Calculated properties

formula & symmetry & case & theory & remark & result \\
\hline
hexagonal Hf4AuGeN2 & No. 187 & V_Ge⁰, relative to the pure elements, supercell of 32 atoms & WC & doubtful: it includes the strain energy of another functional's geometry & E_f 2.37 eV \\
tetragonal TiPtAl5 & No. 123 & - & DFT-r2SCAN & - & near-Fermi-level density of states (DOS, window half-width ≈ 0.4 eV) 0.440 states/eV per atom \\
GaSF & - & Ge substituting for Ga in a sheet, 1 in 12 & BLYP & - & EA 5.61 eV \\
orthorhombic Sn2OFBr (1 1 0) surface & No. 67 & 10.3 Å thick & MS-B86bl & - & computed band gap 2.27 eV \\
monoclinic Au2GaTe3 (0 1 0) surface & No. 9 & 19.7 Å thick & DFT-r2SCAN & - & mean NN distance 2.643 angstrom; height difference between the highest and lowest nuclei in the film 18.20 angstrom; minimum nearest-neighbour distance 2.571 angstrom \\
orthorhombic K2AuAgO4 (0 1 0) surface & No. 38 & 6.4 Å thick & DFT (LDA) & doubtful: it includes the strain energy of another functional's geometry & surface energy 0.33 J/m² \\
tetragonal LaAgOSe (1 0 1) surface & No. 129 & 11.2 Å thick & DFT-HSE06 & - & computed band gap 1.94 eV \\
orthorhombic RbSrCl3 (0 0 1) surface & No. 62 & 15.2 Å thick & DFT-PBEsol & - & surface energy 0.26 J/m² \\